Computed values

Within PBEsol (partly with r²SCAN force constants) + T-matrix, a Mo-for-C substitution (Mo_C) in 4H-silicon carbide (4H polytype, hexagonal (h) C site, neutral, Mo relaxed off the site, like an interstitial beside a vacancy) (remark: not checked against measurements; from a small supercell, whose images affect the defect strongly) is found to have a resonant phonon-scattering frequency of 4.9 THz.